Simulation summary

pilsenite (Bi4Te3) [R-3m], Pt substituting for Bi (6-fold site), 1 in 16; DFT-HSE06; calculated gap between filled and empty levels: 0.000 eV
Hg2STe [#122]; DFT-HSE06; calculated gap between filled and empty levels: 0.018 eV
Cs2PdH2 [#58], neutral H vacancy (V_{H}), supercell of 30 atoms; DFT-PBEsol; calculated gap between filled and empty levels: 0.528 eV
wurtzite-stannite Cu2ZnGeS4, Bi incorporated on the S sublattice (Bi_{S}) (site 1 of 3), substituted fraction x = 1/16; DFT (LDA) (remark: doubtful: the moment doesn't fit the electron count, so bands are partly filled on this k-mesh); calculated gap between filled and empty levels: 0.000 eV
MoSTe [Pnma], N substituting for S, 1 in 8; BEEF-vdW; calculated gap between filled and empty levels: 0.000 eV
Ag3CuF8 [R-3m]; SCAN+rVV10; calculated gap between filled and empty levels: 0.000 eV
Mo4SSe4Te3 [#8], neutral S antisite on the Mo site (S_{Mo}) (next to 2 Se and 4 Te), supercell of 24 atoms; BEEF-vdW; calculated gap between filled and empty levels: 0.000 eV
pyrite-type PdN2 [Pa-3], O substituting for N, 1 in 32; DFT-HSE06; calculated gap between filled and empty levels: 0.000 eV
KVS2O8 [#12], neutral O vacancy (Vac_{O}) (site 3 of 3), supercell of 36 atoms; DFT-HSE06; calculated gap between filled and empty levels: 2.920 eV; net spin moment of the cell: 6 μB; largest spin moment on one atom: 1.873 μB
Li3NbO4 [#31], neutral Li antisite on the Nb site (Li_{Nb}), supercell of 32 atoms; r²SCAN0; calculated gap between filled and empty levels: 4.392 eV; net spin moment of the cell: 4 μB; largest spin moment on one atom: 0.921 μB
Cu2CdSiS4 [Pmn21], Sn substituting for S (site 2 of 3), 1 in 16; HISS; calculated gap between filled and empty levels: 0.929 eV
SnGe3S2Se2 [#160], neutral Ge vacancy (V_{Ge}) (site 2 of 3), supercell of 32 atoms; DFT-HSE06; calculated gap between filled and empty levels: 0.000 eV
InAlAsSb [R3m], Te substituting for Sb (next to 1 Al and 3 In), 1 in 8; PBEsol+D3(BJ); calculated gap between filled and empty levels: 0.000 eV
wurtzite GaAs [#186], Mo incorporated on the Ga sublattice (Mo_{Ga}), substituted fraction x = 1/18; DFT-HSE06 (remark: doubtful: the run may have ended in a false, metastable or unconverged electronic or spin state); calculated gap between filled and empty levels: 0.000 eV
α-Ga2O3 [R-3c], Au substituting for Ga, 6.25% Au; DFT (LDA); calculated gap between filled and empty levels: 0.511 eV
Ga5BAs6 [#8], neutral As vacancy (V_{As}) (site 3 of 6), supercell of 72 atoms; DFT-PBEsol; calculated gap between filled and empty levels: 0.000 eV